{"formula": "clean GaN (101̄0)", "case": "reaction Al(CH3)3(g) → Al(CH3)2* + CH3* (dissociative adsorption; Al(CH3)2 goes to the N atom and CH3 to the Ga atom) at two bonded surface atoms (bare Ga and bare N), 1.32 nm² cell", "xc": "r²SCAN+rVV10", "remark": "not checked against measurements", "reaction energy (from the separated reactants to the product) [eV]": -2.90}
{"formula": "boron-doped wurtzite GaN (4.17% of cation sites)", "case": "(0001) film at -2% biaxial strain, one quasi-random Ga46B2N48 cell, uniform polarization reversal through the layered hexagonal structure", "xc": "DFT-LDA", "remark": "not checked against measurements", "switching barrier [meV per formula unit]": 638.3, "energy of the reversed state relative to the start, with the dopants left in place [meV per formula unit]": 0.0}
{"formula": "H-covered Ge(001)-2×1", "case": "neutral P atom on Ge's site, 1.28 nm² cell", "xc": "r²SCAN+rVV10", "mean length of the P atom's bonds to the host (in the sixth atomic layer) [Å]": 2.42, "mean length of the P atom's bonds to the host (in the ninth atomic layer) [Å]": 2.42, "mean length of the P atom's bonds to the host (in the top atomic layer, without that site's H) [Å]": 2.39}
{"formula": "gas-phase reaction RuCp2 → RuCp + Cp", "xc": "a collision-limit estimate on r²SCAN-D4//PBE0-D3(BJ)", "remark": "not checked against measurements", "log10 of an upper bound on the high-pressure rate constant in s⁻¹ (200 °C)": -41.4, "log10 of an upper bound on the high-pressure rate constant in s⁻¹ (300 °C)": -30.3, "log10 of an upper bound on the high-pressure rate constant in s⁻¹ (400 °C)": -22.5}
{"formula": "rutile TiO₂", "sg": "P4₂/mnm, no. 136", "case": "V(O), charge 0, spin 1, about C1 symmetry, nucleus: Ti with 6 O at 1.98 to 2.05 Å, 5.45 Å from the atom with the most spin", "xc": "HSE", "remark": "hardly checked against measurements for such a metal; much of the isotropic part may be the PAW potential's error; the orbital term is left out, and may be large", "principal ⁴⁷Ti hyperfine value (smallest in size) [MHz]": 5.72, "principal ⁴⁷Ti hyperfine value (middle in size) [MHz]": 10.6, "principal ⁴⁷Ti hyperfine value (largest in size) [MHz]": 27.4, "core-polarization part of the isotropic ⁴⁷Ti hyperfine coupling [MHz]": 23.0}
{"formula": "amorphous InGaZnO₄ with a low mass density of 5.53 g cm⁻³", "case": "O atom (bonded to 2 In and 1 Ga; 2.77 Å from the defect) at an O vacancy (charge +2; the missing O was bonded to 1 In and 2 Ga; nearest metals In at 2.1 Å, Ga at 2.6 Å, Ga at 2.6 Å, In at 3.3 Å and Zn at 3.4 Å)", "xc": "r²SCAN", "remark": "not checked against measurements; a learned potential made the glass; without the cell's charged background, about 0.2 eV higher per unit of positive charge; with the core hole its sign may differ", "initial-state O 1s binding-energy shift (relative to its element's mean in the defect-free film) [eV]": 0.54, "initial-state O 1s binding-energy shift (relative to the same atom without the defect) [eV]": 0.15}
{"formula": "EtSH adsorbed on hydroxylated monoclinic HfO2(-111), with 2.3 terminal OH and 2.3 bridging OH per nm²", "case": "coverage 0.76 per nm², intact", "xc": "r²SCAN+rVV10", "shortest bond from adsorbate S to surface Hf [Å]": 2.81, "shortest hydrogen bond (S-H···O, from the adsorbate's H to the acceptor) [Å]": 1.82, "largest change in S-H bond length on adsorption [Å]": 0.032}
{"formula": "gas-phase ion-pair formation e⁻ + AsH2(NMe2) → AsH(NMe2)⁺ + H⁻ + e⁻", "xc": "r²SCAN-D4//ωB97X-D3(BJ)", "remark": "not checked against measurements", "thermochemical threshold energy at 0 K [eV]": 8.89}
{"formula": "NiAl", "sg": "Pm3̄m, no. 221", "case": "freestanding (111) thin film (t = 0.74 nm), 9 atomic layers, both faces Al-terminated, with 7.1 O atoms/nm² adsorbed in an ordered layer on the top face, 300 K, current along [1-21]", "xc": "r²SCAN", "remark": "not checked against measurements", "ballistic conductance per width (Fermi level shifted by -0.2 eV) [G₀/nm]": 5.16, "ballistic conductance per width (Fermi level shifted by -0.1 eV) [G₀/nm]": 4.65, "ballistic conductance per width (Fermi level shifted by +0.1 eV) [G₀/nm]": 5.94, "ballistic conductance per width (Fermi level shifted by +0.2 eV) [G₀/nm]": 6.88}
{"formula": "the gas-phase reaction Si3H8 → SiH(SiH3)2 + H", "xc": "a collision-limit estimate on ωB97M-V//PBE0-D3(BJ)", "remark": "not checked against measurements", "log10 of an upper bound on the high-pressure rate constant in s⁻¹ (200 °C)": -23.0, "log10 of an upper bound on the high-pressure rate constant in s⁻¹ (300 °C)": -16.0, "log10 of an upper bound on the high-pressure rate constant in s⁻¹ (400 °C)": -11.1}
{"formula": "second intermediate in Si–O bond cleavage of Si(OH)F₂-OSiH₃ (SiO₂ cluster model) by H₃PO₄ in water", "case": "3 further explicit waters, etchant at 1 mol/L, associative path; at this point: adduct", "xc": "ωB97M-V/SMD//B3LYP-D4", "Si-O Wiberg bond order (bond to the leaving group)": 0.39, "intrinsic atomic orbital charge on the central Si [e]": 1.99, "intrinsic atomic orbital charge on the leaving O [e]": -0.85}
{"formula": "inward transport of oxygen atoms at the (111)-oriented iridium surface", "case": "1.7 O atoms/nm², from its most stable site on the surface to that up to 2.15 Å deep", "xc": "rev-vdW-DF2 + harmonic transition-state theory", "log10 of the rate constant in s⁻¹ (200 °C)": -19.8, "log10 of the rate constant in s⁻¹ (300 °C)": -14.2, "log10 of the rate constant in s⁻¹ (400 °C)": -10.2}